Simulation summary

PBE gives AgLaOSe in P3m1, trigonal an E_f of -1.65 eV atom⁻¹.
PBEsol predicts that Cu3Ni3Sb2 in Pmm2, orthorhombic has an E_f of -0.07 eV atom⁻¹.
PBE gives ordered Sn0.5Si0.5O2 in I-4, tetragonal a cell parameter a of 5.324 Å, a lattice parameter c of 7.840 Å, a crystal density of 3.150 g/cm3 and a nearest-neighbor distance averaged over all atoms of 1.694 Å.
PBEsol predicts that TaSi3C2Ge2 in Pm, monoclinic (-0.8% uniaxial strain along [100]) has a DOS within ~0.2 eV of EF of 0.179 states/eV per atom.
PBEsol gives MnFePtCo in Pmmm an E_f of -0.10 eV atom⁻¹.
PBE gives Sn4AgAu2Cu in P2/m, monoclinic a DOS within ~0.2 eV of EF of 0.350 states/eV per atom.
PBE gives WTa3C2N2 in Cm, monoclinic an E_f of -0.66 eV atom⁻¹.
PBE predicts that Sn2Ge5Si in P3m1 (+2.4% shear strain between [0001] and [11-20]) has a DOS within ~0.2 eV of EF of 0.087 states/eV per atom.